DFT results

When TaFeRuIr in Pmmm is calculated with r²SCAN, the average Bader charge of Ta is 1.49 e, the average Bader charge of Fe is 0.44 e, the average Bader charge of Ru is -0.65 e and the average Bader charge of Ir is -1.29 e. When Y5In2Si2 in Cmce is calculated with r²SCAN, the average Bader charge of Y is 1.50 e, the average Bader charge of In is -1.69 e and the average Bader charge of Si is -2.05 e. When Ba2CuTe2F2 in P-4m2 is calculated with r²SCAN+rVV10, the average Bader charge of Ba is 1.55 e, the average Bader charge of Cu is 0.16 e, the average Bader charge of Te is -0.77 e and the average Bader charge of F is -0.86 e. We ran r²SCAN on Hf2NbTe in P4/mmm and found that its average Bader charge of Hf is 0.79 e, its average Bader charge of Nb is -0.34 e and its average Bader charge of Te is -1.24 e.